Calculated properties

formula	symmetry	theory	result
Sc9In2Al	P4/mmm	DFT (r2SCAN)	main component V_zz of the EFG tensor at In 0.64 ×10²¹ V/m²; EFG asymmetry parameter η at the In site 0.00; magnitude of C_Q(In) 11.9 MHz; highest In NQR frequency 1.98 MHz; main component V_zz of the EFG tensor at Al -0.26 ×10²¹ V/m²; EFG asymmetry parameter η at the Al site 0.00
γ-brass Fe2Zn11	-	DFT (r2SCAN)	main component V_zz of the EFG tensor at Fe 2.77 ×10²¹ V/m²; EFG asymmetry parameter η at the Fe site 0.00
KReF5	C2/c	DFT (r2SCAN)	main component V_zz of the EFG tensor at K -1.15 ×10²¹ V/m²; EFG asymmetry parameter η at the K site 0.16; magnitude of C_Q(K) 1.68 MHz; highest K NQR frequency 0.845 MHz; main component V_zz of the EFG tensor at Re 40.0 ×10²¹ V/m²; EFG asymmetry parameter η at the Re site 0.29
Pr2H4S	R-3m	DFT (r2SCAN)	main component V_zz of the EFG tensor at S -0.055 ×10²¹ V/m²; EFG asymmetry parameter η at the S site 0.00; magnitude of C_Q(S) 0.092 MHz; highest S NQR frequency 0.046 MHz
ScBC	P63/mmc	DFT (r2SCAN)	main component V_zz of the EFG tensor at Sc 0.67 ×10²¹ V/m²; EFG asymmetry parameter η at the Sc site 0.00; magnitude of C_Q(Sc) 3.54 MHz; highest Sc NQR frequency 0.759 MHz; main component V_zz of the EFG tensor at B -0.29 ×10²¹ V/m²; EFG asymmetry parameter η at the B site 0.00
α-cristobalite BeF2	P41212	DFT (r2SCAN)	main component V_zz of the EFG tensor at Be 0.027 ×10²¹ V/m²; EFG asymmetry parameter η at the Be site 0.95; magnitude of C_Q(Be) 0.035 MHz; highest Be NQR frequency 0.020 MHz; main component V_zz of the EFG tensor at F 9.88 ×10²¹ V/m²; EFG asymmetry parameter η at the F site 0.23
InSnSb	P63mc	r2SCAN+rVV10	main component V_zz of the EFG tensor at In -1.83 ×10²¹ V/m²; EFG asymmetry parameter η at the In site 0.00; magnitude of C_Q(In) 34.1 MHz; highest In NQR frequency 5.68 MHz; main component V_zz of the EFG tensor at Sn -1.04 ×10²¹ V/m²; EFG asymmetry parameter η at the Sn site 0.00
BaNd2MnS5	I4/mcm	DFT (r2SCAN)	main component V_zz of the EFG tensor at Ba -3.58 ×10²¹ V/m²; EFG asymmetry parameter η at the Ba site 0.00; magnitude of C_Q(Ba) 20.4 MHz; highest Ba NQR frequency 10.2 MHz; main component V_zz of the EFG tensor at Mn -3.68 ×10²¹ V/m²; EFG asymmetry parameter η at the Mn site 0.00
Sn2PTe	R-3m	r2SCAN+rVV10	main component V_zz of the EFG tensor at Sn 1.48 ×10²¹ V/m²; EFG asymmetry parameter η at the Sn site 0.00; main component V_zz of the EFG tensor at P -1.04 ×10²¹ V/m²; EFG asymmetry parameter η at the P site 0.00; main component V_zz of the EFG tensor at Te 13.2 ×10²¹ V/m²; EFG asymmetry parameter η at the Te site 0.00
WFeSi	Pnma	DFT (r2SCAN)	main component V_zz of the EFG tensor at W -6.77 ×10²¹ V/m²; EFG asymmetry parameter η at the W site 0.32; main component V_zz of the EFG tensor at Fe 0.94 ×10²¹ V/m²; EFG asymmetry parameter η at the Fe site 0.87; main component V_zz of the EFG tensor at Si 0.67 ×10²¹ V/m²; EFG asymmetry parameter η at the Si site 0.35
ScZrInAl	P4mm	DFT (r2SCAN)	main component V_zz of the EFG tensor at Al -2.88 ×10²¹ V/m²; EFG asymmetry parameter η at the Al site 0.00; magnitude of C_Q(Al) 10.2 MHz; highest Al NQR frequency 3.06 MHz
Lu2PoO2	I4/mmm	DFT (r2SCAN)	main component V_zz of the EFG tensor at O 0.50 ×10²¹ V/m²; EFG asymmetry parameter η at the O site 0.00; magnitude of C_Q(O) 0.307 MHz; highest O NQR frequency 0.092 MHz
Rb2FeGaSe4	Fddd	r2SCAN+rVV10	main component V_zz of the EFG tensor at Ga -1.00 ×10²¹ V/m²; EFG asymmetry parameter η at the Ga site 0.10; magnitude of C_Q(Ga) 4.13 MHz; highest Ga NQR frequency 2.07 MHz; main component V_zz of the EFG tensor at Se 17.7 ×10²¹ V/m²; EFG asymmetry parameter η at the Se site 0.76
Na3MnPu2Se6	C2/m	r2SCAN+rVV10	main component V_zz of the EFG tensor at Mn 0.49 ×10²¹ V/m²; EFG asymmetry parameter η at the Mn site 0.23; magnitude of C_Q(Mn) 3.88 MHz; highest Mn NQR frequency 1.15 MHz
C2H16N2Na4O16P4Zn	P-1	r2SCAN+rVV10	main component V_zz of the EFG tensor at N 3.58 ×10²¹ V/m²; EFG asymmetry parameter η at the N site 0.29; magnitude of C_Q(N) 1.77 MHz; highest N NQR frequency 1.46 MHz
FeNi2	C2/m	DFT (r2SCAN)	main component V_zz of the EFG tensor at Fe -2.15 ×10²¹ V/m²; EFG asymmetry parameter η at the Fe site 0.46